Simulation summary

Crystal  Space group  System  Method  Remark  Result
Ti$_2$CuAu$_3$  P4mm, tetragonal  -  DFT-r2SCAN  -  N(E) within ~0.4 eV of E$_F$ 0.506 states/eV per atom; electron spin polarization in an energy window around E$_F$ 39.15 %; largest atomic spin magnetic moment 0.455 Bohr magnetons
Ga3N2As  P63mc  Mn substituting for Ga (next to 4 N), 1 in 24  DFT-PBEsol  doubtful: the moment doesn't fit the electron count, so bands are partly filled on this k-mesh  total spin magnetic moment of the cell 5.101 Bohr magnetons; largest atomic spin magnetic moment 3.905 Bohr magnetons
Pb$_2$HgF$_6$  Immm, orthorhombic  (100) face, 8.2 Å film  DFT-HSE06  -  calculated E$_g$ 4.45 eV
ordered Cs$_{0.4}$Li$_{0.6}$Br  C2/m, monoclinic  (010) face, 6.5 Å film  PBEsol+D3(BJ)  doubtful: it includes the strain energy of another functional's geometry  surface formation energy 0.31 J/m2
BiNbO4  P-1  Sc substituting for Nb (site 1 of 2), 1 in 4  DFT-r2SCAN  -  a-axis length 5.449 angstrom; cell length b 7.670 angstrom; cell length c 7.814 angstrom; average bond length at the dopant site (6 nearest neighbors) 2.107 angstrom; volume change per atom -2.600 %
InSn$_3$  I4/mmm, tetragonal  (100) face, 9.3 Å film  HISS  -  N(E) within ~0.2 eV of E$_F$ 0.459 states/eV per atom
ScHfTe$_4$  P2/m, monoclinic  niobium atom occupying a hafnium lattice site (NbHf), 1 in 4  HSE06+D3(BJ)  -  N(E) within ~0.4 eV of E$_F$ 0.255 states/eV per atom
Cd$_3$In$_2$O$_6$  R3m, rhombohedral  magnesium atom occupying an indium lattice site (MgIn) (5-fold site), 1 in 6  DFT-r2SCAN  -  a-axis length 3.522 angstrom; cell length c 45.14 angstrom; average bond length at the dopant site (5 nearest neighbors) 2.028 angstrom; volume change per atom -1.840 %